## Sc3SiC (space group Pm-3m), In substituting for Si, 1 in 7
r²SCAN results
density of states within about 0.4 eV of the Fermi level: 0.403 states/eV per atom

## Al1 Cu2 Ga1 Se2 Te2 (space group #5)
HSE results
elastic Debye temperature: 255.1 K